Simulation summary

When Hg₂₇NS₂₆ (F4̄3m, No. 216) is calculated with HSEsol, the formation energy per atom is -0.2 eV per atom. When perovskite ScHoO₃ is calculated with r2SCAN+rVV10, the formation energy per atom is -3.9 eV per atom. We ran r2SCAN+U on CrSmTeO₆ (P3̄1c, No. 163) and found that its formation energy per atom is -2.4 eV per atom. When Pt₂Rh (I4/mmm, No. 139) is calculated with DFT (r2SCAN), the formation energy per atom is 0.0 eV per atom. We ran r2SCAN+rVV10 on BiPt₃Ba₆ (P2₁/m, No. 11) and found that its formation energy per atom is -0.8 eV per atom. When AlCu₁₆B₁₅Se₃₂ (I4̄, No. 82) is calculated with r2SCANh, the formation energy per atom is -0.3 eV per atom. We ran DFT (r2SCAN) on Co₂Sc₃Si₃ (Cmcm, No. 63) and found that its formation energy per atom is -0.8 eV per atom. When Rh₃Cr₂ (I4/mmm, No. 139) is calculated with r2SCAN+rVV10, the formation energy per atom is -0.1 eV per atom. We ran DFT (r2SCAN) on Hf₃CuN₂ (P6₃/mmc, No. 194) and found that its formation energy per atom is -1.2 eV per atom. When Ca4RhZr3V8O32 (I-42m) is calculated with DFT (r2SCAN), the formation energy per atom is -2.8 eV per atom. When PbCuTm (P6₃mc, No. 186) is calculated with DFT (r2SCAN), the formation energy per atom is -0.5 eV per atom. When SnHgAg₂Te₂Se₂ (C2, No. 5) is calculated with HSE06+D3, the formation energy per atom is -0.2 eV per atom. We ran hybrid DFT (HSE06) on ordered Mg₀.₂₅Cd₀.₇₅O (Pm3̄m, No. 221) and found that its formation energy per atom is -1.4 eV per atom. We ran DFT (r2SCAN) on WAl₂₄B₇N₃₂ (P1, No. 1) and found that its formation energy per atom is -1.3 eV per atom. When Ni₈YCa₃ (R3m, No. 160) is calculated with DFT (r2SCAN), the formation energy per atom is -0.2 eV per atom. When Ta₃HfC₄ (Cmmm, No. 65) is calculated with DFT (r2SCAN), the formation energy per atom is -0.8 eV per atom.